Simulation summary

gaseous gallium tribromide (GaBr3), Br atom (bonded to Ga; one of 3 alike), molecule in isolation by HSE06 ΔSCF on r²SCAN+rVV10 geometries (remark: its lab check passed, but lacked some of these elements) -> Br 3d5/2 binding energy (referenced to the vacuum level, calibrated to one measured line) 76.36 eV, chemical shift ΔEb of the bromine 3d5/2 binding energy relative to bromine bonded to hydrogen in HBr vapour -1.00 eV
S adsorbed on clean NiAl(110), coverage 13.0 nm⁻², 0.92 nm² surface cell by r²SCAN+rVV10 (remark: a rebuilt layer, which a real surface needn't reach) -> ⟨q_Bader⟩ before modification, lifted surface Al bonded to 4 added S 1.51 e, final mean Bader charge on lifted surface Al with 4 bonds to added S 2.34 e
P21/c Hf0.5Zr0.5O2 with 6.25% of the cations replaced by La, charge-balanced by O vacancies at 1.56% site concentration, on a (001) polar-phase template at +2% epitaxial strain, in its own energetically favored orientation, one Hf15Zr15La2O63 quasirandom configuration by r²SCAN+rVV10 -> effective coordination of O atoms 3.3, mean bond length around O 2.139 Å
bare (111)-oriented rhodium surface, F atom (bonded to Ta, and to Rh of the surface; one of 2 alike) of intact adsorbed TaF5, areal coverage of 1.01 per square nanometer by r²SCAN ΔSCF on r²SCAN+rVV10 geometries (remark: not checked against measurements) -> shift in fluorine 1s binding energy, referred to the vacuum level by adding the adsorbate-free surface's work function, from that of Ta-bonded F lying 1.84 Å from its heavy neighbor in TaF5 vapor -4.23 eV, initial-state part of the F 1s shift (relative to F bonded to Ta in gaseous TaF5, 1.84 Å from its heavy neighbour, after adding the adsorbate-free surface's work function) -1.24 eV, final-state (screening) part of the F 1s shift (relative to F bonded to Ta in gaseous TaF5, 1.84 Å from its heavy neighbour, after adding the adsorbate-free surface's work function) -2.99 eV
Be-doped polar orthorhombic HfO2 (Pca2₁) with Be on 3.12% of cation sites and charge-compensating vacancies on 1.56% of O sites, (111) film, εxx = εyy = +2%, single SQS cell (Hf31BeO63) by HSE06 on r²SCAN+rVV10 geometries (remark: not checked against measurements) -> theoretical band gap (counting any defect levels) 5.7 eV
RhAl (CsCl prototype) with Al-for-Rh substitution at the asymmetric (3 -4 0)/(2 -11 10) CSL boundary (Σ75, 52.2°), 3.01 antisites per square nanometer, most stable of the structures examined by r²SCAN + Landauer transport (remark: this method missed its lab check on pure metals' clean boundaries) -> areal resistance 4.87 fΩ m², average electron reflection coefficient, incident from the (3 -4 0) grain 67.1 %, average electron reflection coefficient, incident from the (2 -11 10) grain 67.0 %, area-normalised Landauer conductance, G/A 0.1377 ×10¹⁵ S/m²
hydroxylated (-111) surface of monoclinic ZrO2 with 4.5 bridging OH groups per nm², band of the bend of OH bonded to two Zr (the lower in wavenumber of 2 such; 3 modes per cell), cell area 1.3 nm² by PBEsol (remark: not checked against measurements) -> IR intensity per cell with the field normal to the surface 110 km/mol
Ru(10-11) with adsorbed CHNC by optB88-vdW//rev-vdW-DF2 (remark: the same calculation in rev-vdW-DF2 missed its lab check) -> E_form (ref. CH4(g), NH3(g), H2(g)) 2.70 eV
acetic acid adsorbed on amorphous Al2O3 with 7.2 OH per nm², 0.90 intact molecules per nm² by RPBE-D3//r²SCAN+rVV10 (remark: not checked against measurements; one small patch, and a learned potential made the glass; the surface is metastable, as it has a lower form) -> electronic adsorption energy ΔE_ads, exothermic negative -1.12 eV
oxygen at the Σ13 (510) symmetric tilt boundary about the [001] axis in fcc copper, interstitial segregant, 1.02 atoms/nm² of boundary by r2SCAN -> minimum O-Cu distance 1.94 Å, O solute Bader net charge -1.15 e, GB expansion along the plane normal, referenced to the clean GB 0.07 Å
clean TiN(100), dicarbonyl(methylcyclopentadienyl)(nitrosyl)molybdenum adsorbed on a full inhibitor layer of bis(dimethylamino)dimethylsilane (bound by SiMe2(NMe2)2 → SiC4H12N* + C2H6N*; 1.1 per nm²), 1.78 nm² supercell by transition-state theory on optB88-vdW//r²SCAN+rVV10 (remark: not checked against measurements; it binds more strongly between the inhibitors; with estimated vibrations) -> molecular desorption activation energy from the local Arrhenius slope at 250 °C 1.35 eV, log10 of the first-order rate constant for molecular desorption in s⁻¹ at 150 °C 4.2, log10 of the first-order rate constant for molecular desorption in s⁻¹ at 250 °C 7.3, log10 of the first-order rate constant for molecular desorption in s⁻¹ at 350 °C 9.4
Σ51 (117)[1-10] symmetric tilt grain boundary in fluorite CoSi2 by PBEsol (remark: not checked against measurements; may include another fault beside the boundary; a lower structure may exist; may depend on the cell's size) -> work of separation 3.88 J/m^2
otherwise clean Si(001)-2×1 at ε∥ = −1.5%, reaction BH2* → BH* + H* (decomposition of an adsorbed fragment; the group's H moves to a surface Si atom that is three or more bonds from its site, and its B atom bonds to a surface Si atom that is two bonds from its site) at the two atoms of one dimer (Si-BH2 and Si-H), 2.29 nm² surface cell by transition-state theory on r²SCAN+rVV10 (remark: this method missed its lab check on barriers; a lower path may exist; a state with two lone dangling bonds may have a lower, spin-polarized form; the surface rearranged as it relaxed) -> log10 of the rate constant in s⁻¹ from the start of the path at 400 °C 0.2, log10 of the rate constant in s⁻¹ from the start of the path at 600 °C 3.3, log10 of the rate constant in s⁻¹ from the start of the path at 800 °C 5.2, log10 of the rate constant in s⁻¹ from the start of the path at 1000 °C 6.6
Si–H oxidation in SiH(GeH3)F–H (SiGe cluster model) by H2O2(aq), with 3 extra water molecules treated explicitly, 1 mol L⁻¹ etchant, oxidation via a multistep mechanism by LC-ωPBE-D3(BJ)/SMD//B3LYP-D4 (remark: this method missed its lab check; in ωB97M-V/SMD it lies below a neighboring minimum, so is no barrier from that side) -> Gibbs free energy of the first transition state (Si-O bond formation and H transfer) relative to the separated reactants at 25 °C 31.5 kJ/mol
gas-phase reaction SeMe(hmds) → SeMe + hmds, hmds: bis(trimethylsilyl)amido by CCSD(T)//PBE0-D3(BJ) (remark: not checked against measurements) -> bond dissociation enthalpy at 298 K 266.6 kJ/mol
Hf0.5Zr0.5O2:Ge (Pca2₁, Ge on 6.25% of cation sites), (001) film with εxx = εyy = -1% in the film plane, one Hf15Zr15Ge2O64 SQS supercell, homogeneous reversal via space group Pbcm, O atoms traversing the cation planes by LDA (remark: not checked against measurements) -> ferroelectric switching barrier 143.7 meV per formula unit, energy difference between the reversed and initial states at fixed dopant positions 1.6 meV per formula unit, half of the polarisation reversal 2P_s along the c-axis 74.3 μC/cm2
aqueous ligand substitution [Zr(OH)4(H2O)2] + C2H4O2 → [Zr(C2H3O2)(OH)3(H2O)2] + H2O, ligand, in any protonation state: acetate by PBE0-D3(BJ)/SMD//B3LYP-D4 with 12 explicit outer waters (remark: not checked against measurements, and ωB97M-V/SMD's mean absolute error on binding constants is 1.8 log units) -> log10 equilibrium constant (25 °C) 4.6
Al(CH3)2 on Al-terminated theta-phase CuAl2(001) with a preadsorbed copper density of 21.9 × 10¹⁴ atoms/cm², surface cell area 1.46 nm² by rev-vdW-DF2 (remark: this method missed its lab check on clean surfaces; the surface itself rearranges; the layer rearranges into a lower form than its reference; an adsorbed state may be short-lived; the layer has a lower arrangement that the search missed; the layer is metastable) -> E_form (ref. Al(s), CH4(g), H2(g)) -0.07 eV, change in adsorption energy relative to the clean surface (positive = weaker binding) -0.85 eV
the gas-phase dissociation CrO2Cl2⁺ (rearranged) → CrOCl2⁺ + O by ωB97M-V//ωB97X-D3(BJ) (remark: not checked against measurements; unsure, as CCSD(T) disagrees; the double hybrid and the other functionals disagree) -> dissociation energy D_0 2.87 eV
β-Si3N4(0001) with mixed NH2 (6.0 per nm²) and NH (6.0 per nm²) termination, reaction N-H* + MoCl5 → N-MoCl4* + HCl (first ligand exchange), 1.50 nm² surface cell by HSE06-D3(BJ)//r²SCAN+rVV10 with a ωB97M-V cluster correction (remark: not checked against measurements; includes a rearrangement after desorption; other bonds change too) -> desorption energy of the volatile product -1.06 eV
LiAl (space group Fd-3m), chemical (antisite) disorder, long-range atomic order 0.00, ordered limit 1, random limit 0 by PBEsol (remark: a cell changed shape, which a film might not allow) -> typical dNN(Al–Al) 2.78 Å, typical nearest-neighbor distance from Al to Li 2.78 Å, typical dNN(Li–Li) 2.78 Å
gaseous SiMe3(NCO), name: (isocyanato)trimethylsilane by ωB97M-V//ωB97X-D3(BJ) (remark: not checked against measurements; the ion is at best metastable; a dipole-bound anion wouldn't show in this basis) -> adiabatic electron affinity (AEA) -0.64 eV
InGaZnO4 (space group P2/m), N on O's site next to Si on Ga's site, Ga and Zn ordered in rows, charge 0, on the O site with 2 Ga at 1.90 Å and 2 Zn at 1.99 to 2.34 Å by r2SCAN -> mean Bader charge on 2 O atoms at 2.1 Å from the defect centre -1.50 e, q_Bader(O) for one atom 2.2 Å from the defect center -1.49 e, q_Bader(Ga) for one atom 2.5 Å from the defect center 1.86 e, q_Bader(Zn) for one atom 2.5 Å from the defect center 1.28 e, q_Bader(Zn) for one atom 2.6 Å from the defect center 1.32 e, q_Bader(O) for one atom 2.8 Å from the defect center -1.30 e
substitutional silver on an tungsten site in a-WSi2, averaged over sites by r2SCAN (remark: not checked against measurements; a learned potential made the glass) -> substitutional energy with respect to bulk silver and bulk tungsten 1.98 eV